{"formula": "InS6Sb3(100) surface", "sg": "P21/m", "case": "S termination above Sb, from the bulk band edges", "xc": "HSE06", "ionization potential (IP) [eV]": 5.51}
{"formula": "ThRhSb", "sg": "F-43m", "case": "(111) surface, ending in Th over Rh, from the bulk band edges", "xc": "HSE06", "ionization potential (IP) [eV]": 3.08}
{"formula": "double perovskite CrMn2O6Sb(010) surface", "case": "2 O termination above MnO, from the bulk band edges", "xc": "r2SCAN+U", "ionization potential (IP) [eV]": 5.59}
{"formula": "Al2GeN4Zn(101) surface", "sg": "I-42m", "case": "half a plane of Zn termination above N, from the bulk band edges", "xc": "r2SCAN", "ionization potential (IP) [eV]": 6.09}
{"formula": "LaSeF", "sg": "P63/mmc", "case": "(10-10) surface, ending in F (out of LaF) over La (out of LaF) and 2 Se, from the bulk band edges", "xc": "r2SCAN", "ionization potential (IP) [eV]": 5.26}
{"formula": "Ba7F8In2Se6(010) surface", "sg": "C2/m", "case": "Ba7F8In2Se6 termination above Ba7F8In2Se6, from the bulk band edges", "xc": "HSE06", "ionization potential (IP) [eV]": 4.70}
{"formula": "tricalcium tungstate(001) surface", "sg": "P21/c", "case": "O termination above O and CaW, from the bulk band edges", "xc": "HSE06", "ionization potential (IP) [eV]": 7.02}
{"formula": "Cu3O4Sr(111) surface", "sg": "Cmmm", "case": "O termination above Cu, O and SrCu, from the bulk band edges", "xc": "r2SCAN", "ionization potential (IP) [eV]": 4.60}
{"formula": "BeGeN2(100) surface", "sg": "Pna21", "case": "BeGeN2 termination above BeGeN2, from the bulk band edges", "xc": "HSE06", "ionization potential (IP) [eV]": 6.62}
{"formula": "α-La2O9W2(010) surface", "case": "2 O termination above La, from the bulk band edges", "xc": "HSE06", "ionization potential (IP) [eV]": 7.61}
{"formula": "AgCu2AsS4", "sg": "I-42m", "case": "(102) surface, ending in S over AgCu2AsS2, from the bulk band edges", "xc": "r2SCAN", "ionization potential (IP) [eV]": 5.69}
{"formula": "Sm(NH2SO3)3·H2O(010) surface", "sg": "P-1", "case": "H termination above N, from the bulk band edges", "xc": "r2SCAN+rVV10", "remark": "4f levels left out", "ionization potential (IP) [eV]": 7.28}